Simulation summary

1. AlIn2GaAs2Bi2 (Pmm2): PBEsol bulk modulus B0 48 GPa
2. Pt2Pd2GeSi3 (#6): SevenNet-0 (machine-learned potential) bulk modulus B0 137 GPa
3. diamond-cubic Ge: GFN1-xTB (tight binding) bulk modulus B0 70 GPa [measured: bulk modulus 77 GPa (diamond structure, single crystal)]
4. NaLiAl2Se4 (#123), lattice parameters set to NaLiSc2Se4 values: PET-OMAD-S (machine-learned potential) bulk modulus B0 42 GPa
5. InGaAlN3 (#156): PBEsol bulk modulus B0 169 GPa
6. SnHfO4 (#113): PBEsol bulk modulus B0 206 GPa
7. face-centered cubic Au: LDA bulk modulus B0 194 GPa [measured: bulk modulus 166 GPa (approximate)]
8. rock-salt AlP: WC bulk modulus B0 108 GPa [measured: AlP (F-43m): bulk modulus 95 GPa]
9. Ga4PAs2Sb (#38): PBE bulk modulus B0 58 GPa
10. AgCuIn2 (Pmm2): PET-MAD-S 1.6 (machine-learned potential) bulk modulus B0 66 GPa
11. GaAlSe3 (#8): MACE-MPA-0 (machine-learned potential) bulk modulus B0 37 GPa
12. SiTeO4 (#65): PET-OMat-S (machine-learned potential) bulk modulus B0 181 GPa